Task: estimate the r2SCAN+rVV10 with HSE06 band edges result for potassium on the lead site in rock-salt lead monoselenide (remark: this method missed its lab check).
Answer: most positive stable charge state 0.00 e and lowest value of q among the stable charge states -1 e

Q: What does DFT-HSE06 give for single Hf adatom on a freestanding 1T-HfS<sub>2</sub> monolayer (remark: a further charge may be stable)?
A: The maximum stable charge state is 2 e and the smallest stable q (signed) is -1 e.

Task: estimate the DFT-HSE06 result for iridium on the cadmium site in wurtzite cadmium(II) selenide (remark: a charge may not be stable).
Answer: most positive stable charge state 2 e

Q: What does r2SCAN with HSE06 band edges give for aluminum on the tin site in inverse spinel dizinc stannate (P4<sub>1</sub>22) (remark: the carriers may be the host's own; a charge may not be stable; this method missed its lab check)?
A: The most positive stable charge state is 1 e.